Simulation summary

| Crystal | Case | Theory | Remark | Result |
|---|---|---|---|---|
| surface reaction CH$_{3}$CH$_{2}$I_ads → CH$_{3}$CHI_ads + H_ads on single-crystal Ir(111) | - | rev-vdW-DF2 | a reactant or product has no intact minimum | d$_{TS}$(C-H), breaking bond 1.29 Å; magnitude of the TS imaginary frequency with the slab atoms held fixed 352 cm⁻¹; q$_{Bader}$(ads) at the TS 0.25 e; ZPVE correction to the forward barrier height -0.10 eV |
| the reaction Me-amd* → CH3NC(CH3)NCH2* + H* on Ni-terminated δ-Ni2Si(100) (axes b < a < c) | Me-amd: N,N'-dimethylacetamidinate | rev-vdW-DF2 | - | d$_{TS}$(C-H), breaking bond 1.55 Å; magnitude of the TS imaginary frequency with the slab atoms held fixed 925 cm⁻¹; q$_{Bader}$(ads) at the TS -0.78 e; ZPVE correction to the forward barrier height -0.16 eV |
| reaction Ni(EtCp)2* → Ni(cyclo[C(CHCH3)CHCHCHCH])(EtCp)* + H* on Al/Ni-terminated NiAl(110) precovered with 12.2 Al per nm² | 1.64 nm² cell | rev-vdW-DF2 | - | d$_{TS}$(C-H), breaking bond 1.79 Å; magnitude of the TS imaginary frequency with the slab atoms held fixed 419 cm⁻¹; q$_{Bader}$(ads) at the TS -1.43 e; ZPVE correction to the forward barrier height -0.15 eV |
| reaction cyclo[C(CH2CH3)CH2CHCHCHCH]* → PhEt* + H* on Mo(321) | PhEt: ethylbenzene | rev-vdW-DF2 | - | d$_{TS}$(C-H), breaking bond 1.45 Å; magnitude of the TS imaginary frequency with the slab atoms held fixed 920 cm⁻¹; q$_{Bader}$(ads) at the TS -1.08 e; ZPVE correction to the forward barrier height -0.08 eV |
| the reaction Mo(Cp)* → Mo(cyclo[CCHCHCHCH])* + H* on Mo/N-terminated β-Mo2N(001) | - | rev-vdW-DF2 | - | d$_{TS}$(C-H), breaking bond 1.60 Å; magnitude of the TS imaginary frequency with the slab atoms held fixed 1024 cm⁻¹; q$_{Bader}$(ads) at the TS -0.31 e; ZPVE correction to the forward barrier height -0.18 eV |
| reaction Ru(EtCp)2* + O* → Ru(cyclo[C(CHCH3)CHCHCHCH])(EtCp)* + OH* on Ru(10-11) | - | rev-vdW-DF2 | a lower path, on which other bonds change too, may exist; the barrier may be too low, as DFT didn't follow the whole path | d$_{TS}$(C-H), breaking bond 1.74 Å; H-O bond length in the transition state (forming bond) 1.04 Å; magnitude of the TS imaginary frequency with the slab atoms held fixed 95 cm⁻¹; q$_{Bader}$(ads) at the TS -0.84 e; ZPVE correction to the forward barrier height -0.13 eV |
| surface reaction CH$_{2}$NC(CH$_{3}$)NC_ads → CHNC(CH$_{3}$)NC_ads + H_ads on single-crystal Co(0001) | - | rev-vdW-DF2 | - | d$_{TS}$(C-H), breaking bond 1.59 Å; magnitude of the TS imaginary frequency with the slab atoms held fixed 844 cm⁻¹; q$_{Bader}$(ads) at the TS -1.05 e; ZPVE correction to the forward barrier height -0.13 eV |
| reaction Co(iPr-dad)2* → Co(CH3CH(CH3)NCHCNCH(CH3)CH3)(iPr-dad)* + H* on Si-terminated CoSi2(111) | iPr-dad: 1,4-diisopropyl-1,4-diazabutadiene | rev-vdW-DF2 | - | d$_{TS}$(C-H), breaking bond 1.47 Å; magnitude of the TS imaginary frequency with the slab atoms held fixed 1014 cm⁻¹; q$_{Bader}$(ads) at the TS -0.26 e; ZPVE correction to the forward barrier height -0.18 eV |